{"compound": "Ru5RhPt2", "space_group": "P3m1", "method": "PBEsol", "computed E_gap [eV]": 0.00}
{"compound": "Ti5Co2", "space_group": "C2/c", "method": "r2SCAN", "remark": "doubtful: the average over energy may be far from the value at the Fermi level itself, and can even change the other way", "DOS near E_F (about ±0.4 eV) [states/eV per atom]": 0.870}
{"compound": "Tb2O3", "space_group": "P-3m1", "system": "ε_biax = +2% in the (0001) plane", "method": "PBEsol", "spin polarisation near the Fermi level [%]": -100, "maximum atom-resolved spin moment [μB]": 5.810, "mean in-plane stress (negative in compression) [GPa]": 5.038}
{"compound": "Ce2Pt4ZnPb3", "space_group": "P-4m2", "method": "LDA", "magnetic moment per atom [μB/atom]": 0.13}
{"compound": "TiTaGaC", "space_group": "P-3m1", "method": "WC", "computed E_gap [eV]": 0.00}
{"compound": "Mo6SnPb", "space_group": "Pm-3", "method": "PBEsol+DMFT", "long-time d-shell moment in the paramagnet (maximum over sites) [μB]": 0.067, "maximum short-time (τ = 0) d-shell moment [μB]": 1.775, "effective mass enhancement": 1.128}
{"compound": "Fe5CoRh2", "space_group": "I4/mmm", "system": "ε_biax = -1.5% in the (001) plane", "method": "HISS", "average volume per atom [Å^3/atom]": 12.8}
{"compound": "Y2W", "space_group": "I4/mmm", "system": "pressurized to 8 GPa", "method": "r2SCAN", "DOS near E_F (about ±0.2 eV) [states/eV per atom]": 1.372, "avg. Fermi velocity v_F [10⁵ m/s]": 3.436}
{"compound": "C3F3BrN2S3", "space_group": "P21/m", "method": "LDA", "remark": "doubtful: it includes the strain energy of another functional's geometry", "formation enthalpy [eV atom⁻¹]": -0.45}
{"compound": "KAg3HfTe4", "space_group": "P-43m", "method": "AM05", "remark": "without LO-TO splitting", "ω_max(Γ) [cm-1]": 210}
{"compound": "C16H11BrO", "space_group": "P21/c", "system": "pressurized to 1 GPa", "method": "HSE06+D3", "computed E_gap [eV]": 2.62}
{"compound": "Ba2ZnSn", "space_group": "Imm2", "method": "r²SCAN+SOC", "avg. Fermi velocity v_F [10⁵ m/s]": 2.890}
{"compound": "In3Se4", "space_group": "R-3m", "method": "HSE06+D3(BJ)", "average volume per atom [Å^3/atom]": 24.0}
{"compound": "Hf2Nb2B3", "space_group": "C2/m", "system": "fixed Hf2Nb2C3 cell", "method": "r2SCAN", "DOS near E_F (about ±0.2 eV) [states/eV per atom]": 0.423}
{"compound": "MgAl2Se4", "space_group": "Aem2", "method": "MACE-MPA-0 (machine-learned potential)", "formation enthalpy [eV atom⁻¹]": -0.98}
{"compound": "CuAuSn", "space_group": "I4/mmm", "method": "HSE12s", "computed E_gap [eV]": 0.00}
{"compound": "Cu2TlAlSe4", "space_group": "Aem2", "method": "r2SCAN", "volumetric mass density [g/cm^3]": 5.899, "average nearest-neighbor distance [angstrom]": 2.420, "cell length a [angstrom]": 8.098, "lattice parameter b [angstrom]": 8.085, "unit-cell edge length c [angstrom]": 11.60}
{"compound": "FeCo9Pt2", "space_group": "P3m1", "method": "HSE06", "remark": "doubtful: the cell isn't fully relaxed", "average volume per atom [Å^3/atom]": 12.9}
{"compound": "La3YIn4", "space_group": "P4/mmm", "method": "MACE-MPA-0 (machine-learned potential)", "formation enthalpy [eV atom⁻¹]": -0.53}
{"compound": "NbMoCu3Al3", "space_group": "Pmm2", "system": "+1.2% [001] uniaxial strain", "method": "r2SCAN", "cell length a [angstrom]": 3.775, "lattice parameter b [angstrom]": 3.899, "unit-cell edge length c [angstrom]": 7.760, "volumetric mass density [g/cm^3]": 6.695, "average nearest-neighbor distance [angstrom]": 2.619, "minimum first-shell distance around Al [angstrom]": 2.536}
{"compound": "Hf3CoNi2Si3", "space_group": "P3m1", "method": "PBEsol", "average volume per atom [Å^3/atom]": 16.0}
{"compound": "YCuF6", "space_group": "R-3", "method": "PBEsol", "C44 [GPa]": 40.84, "maximum atom-resolved spin moment [μB]": 1.103, "isotropic aggregate V_P [km/s]": 3.510, "shear sound speed (polycrystalline) [km/s]": 2.398, "Debye temperature (elastic) [K]": 323.6}
{"compound": "C26H8Cl2F14N2O4", "space_group": "P-1", "method": "rVV10", "computed E_gap [eV]": 1.78}
{"compound": "Rb2K2HgP2", "space_group": "R-3m", "method": "BEEF-vdW", "Debye temperature (elastic) [K]": 154.0}
{"compound": "Ta2Ir2Zn", "space_group": "P4/mbm", "method": "r2SCAN", "average volume per atom [Å^3/atom]": 16.8}
{"compound": "CaAu2GeS2Se2", "space_group": "C2", "system": "ε_biax = -2.4% in the (100) plane", "method": "r²SCAN+D3(BJ)", "hole eff. mass (directional harmonic avg.) [mₑ]": 0.573, "strain energy per atom [meV atom⁻¹]": 4.132, "mean in-plane stress (negative in compression) [GPa]": -1.095}
{"compound": "Mg2CuGaSe4", "space_group": "I-4", "system": "pressurized to 4 GPa", "method": "MS-B86bl", "average volume per atom [Å^3/atom]": 23.0}
{"compound": "Nb2Ni7", "space_group": "C2/m", "method": "BEEF-vdW", "remark": "doubtful: it includes the strain energy of another functional's geometry", "formation enthalpy [eV atom⁻¹]": -0.23}
{"compound": "Mn3CP", "space_group": "Cmcm", "method": "SevenNet-l3i5 (machine-learned potential)", "remark": "doubtful: it relaxed to a cell whose proportions differ from the given one's by over 8%; without LO-TO splitting", "ω_max(Γ) [cm-1]": 733}
{"compound": "Co2Pt2Ni3", "space_group": "C2/m", "system": "+1.6% uniaxial strain along [010]", "method": "EAM (force field)", "average volume per atom [Å^3/atom]": 11.8}
{"compound": "MgHg3SSe3", "space_group": "P3m1", "method": "PET-OMat-S (machine-learned potential)", "bulk elastic modulus [GPa]": 44}
{"compound": "MnCo3Pt2Ni2", "space_group": "P-4m2", "system": "pressurized to 4 GPa", "method": "PBEsol", "magnetic moment per atom [μB/atom]": 1.28}